DFT results

DFT-PBE predicts that Al1 Cu2 In1 O4 (space group C2/m, no. 12) (remark: doubtful) has a hole effective mass (harmonic mean over directions) of 3.487 m_0.